Simulation summary

We ran AK13 on NaLi2AgI4 [I-42m] ([110] axis strained by -4.5%, remaining dimensions unchanged) and found that its calculated minimum direct band gap is 5.028 eV.
When Si5C [I-4m2] (+2.25% biaxial strain parallel to (001)) is calculated with N12-SX (remark: doubtful), the calculated minimum direct band gap is 0.227 eV.
We ran HSE on SrSnF6 [P312] and found that its calculated minimum direct band gap is 8.050 eV.
When Sc3AlN4 [Pm-3m] (-1.5% [001] uniaxial strain) is calculated with HSE, the calculated minimum direct band gap is 1.380 eV, the energy relative to the unstrained structure is 2.937 meV atom⁻¹ and the σ (uniaxial, tension positive) is -5.867 GPa.
We ran HSE on CuAu-ordered copper indium diselenide (+3% biaxial strain parallel to (001), zero out-of-plane strain) and found that its calculated minimum direct band gap is 0.487 eV. As measured, unstrained CuInSe2 (I-42d) has a band gap of 1.04 eV (298 K).
We ran r²SCAN on Ga2Al3As5 [Cm] and found that its calculated minimum direct band gap is 1.881 eV.
We ran HSE on In2ZrF6 [P-3m1] (-3.6% biaxial strain parallel to (0001)) and found that its calculated minimum direct band gap is 4.349 eV.
We ran rVV10 on iodyl fluoride [Cc] (+3% biaxial strain parallel to (010), zero out-of-plane strain) and found that its calculated minimum direct band gap is 2.495 eV.
We ran HSE06+D3(BJ) on N2S3O2 [C2/c] (at 4 GPa) and found that its calculated minimum direct band gap is 2.085 eV.
We ran DD-r2SCANH on Cs2RbRhF6 [R-3] and found that its calculated minimum direct band gap is 8.078 eV.
When cadmium selenide [P4_2/mnm] is calculated with DFT-LDA, the calculated minimum direct band gap is 0.436 eV. Experimentally, CdSe (α, P63mc) has a band gap of 1.74 eV (298 K).
We ran r²SCAN on GaAl4P5 [Imm2] (in the GaAl4As5 lattice) and found that its calculated minimum direct band gap is 2.124 eV.
We ran HLE16 on RbKO2 [C2/c] (+2.25% [001] uniaxial strain) and found that its calculated minimum direct band gap is 3.823 eV.
We ran SG4 on NaLi3Cl2I2 [C2] and found that its calculated minimum direct band gap is 4.191 eV.
When Ge [P43212] is calculated with r²SCAN, the calculated minimum direct band gap is 0.732 eV.
We ran DD-r2SCANH on Mg2CdZnO4 [R3m] and found that its calculated minimum direct band gap is 3.941 eV.